r2SCAN run on orthorhombic Ga2Mo3Ti3 (Pmm2) finished: formation energy per atom = -0.27 eV per atom
r2SCAN run on Ba3YRu2O9 (P-3m1) finished: formation energy per atom = -2.51 eV per atom
r2SCAN run on monoclinic AlGaZn6Ba2 (C2/m) finished: formation energy per atom = -0.23 eV per atom
r2SCAN+rVV10 run on orthorhombic C14H18Br4GeN2 (Cmce) finished: formation energy per atom = -0.17 eV per atom
r2SCAN run on tetragonal Ga3Au4AgCa2 (P-4m2) finished: formation energy per atom = -0.54 eV per atom
r2SCAN+rVV10 run on hexagonal BiLi2Cs4Sb (P-6m2) finished: formation energy per atom = -0.54 eV per atom
r2SCAN run on tetragonal Ag5MgSb (P4/mmm) finished: formation energy per atom = 0.02 eV per atom
r2SCAN run on orthorhombic GaPt4Fe3 (Pmmm) finished: formation energy per atom = -0.40 eV per atom
r2SCAN+U run on Na3TiF6 (P21/c) finished: formation energy per atom = -3.31 eV per atom
r2SCAN+rVV10 run on orthorhombic Dy2S2ICl (Pmm2) finished: formation energy per atom = -2.31 eV per atom
r2SCAN+rVV10 run on monoclinic Be2TlLiCl6 (C2/c) finished: formation energy per atom = -1.66 eV per atom
r2SCAN run on tetragonal AlPtSc2 (P4/mmm) finished: formation energy per atom = -0.91 eV per atom
r2SCAN run on tetragonal RhGaCuS4 (P4122) finished: formation energy per atom = -0.59 eV per atom
r2SCAN+rVV10 run on Fr3PtH5 (P4/mbm) finished: formation energy per atom = -0.40 eV per atom
r2SCAN+rVV10 run on monoclinic DyNd2Na3Se6 (C2/m) finished: formation energy per atom = -1.97 eV per atom
r2SCAN run on rhombohedral Pd6Ba2SiB (R-3m) finished: formation energy per atom = -0.59 eV per atom
r2SCAN run on tetragonal NpPS4 (I41/acd) finished: formation energy per atom = -1.16 eV per atom
r2SCAN run on tetragonal RuNi2Ti (P4/mmm) finished: formation energy per atom = -0.38 eV per atom
r2SCAN run on orthorhombic Ag2MgSr6 (Immm) finished: formation energy per atom = -0.14 eV per atom
r2SCAN run on CuCm2(SO4)2(TeO3)2 (P-1) finished: formation energy per atom = -1.91 eV per atom
r2SCAN+rVV10 run on orthorhombic CrSr3P3 (Cmce) finished: formation energy per atom = -1.09 eV per atom
r2SCAN+rVV10 run on rhombohedral In2ScRbBr6 (R-3) finished: formation energy per atom = -1.46 eV per atom
r2SCAN+rVV10 run on Sn3Te2S (C2/c) finished: formation energy per atom = -0.29 eV per atom
r2SCAN run on monoclinic Sc2YSe4 (P2/m) finished: formation energy per atom = -2.04 eV per atom